DFT results

r²SCAN run on B20 nickel monosilicide (No. 198), Sb at infinite dilution finished: heat of solution of Sb = 2.44 eV, heat of solution of Sb at saturation = 2.44 eV, change of volume by one atom of Sb = 12.5 Å³, excess of the heat at saturation over that from the element = 0.00 eV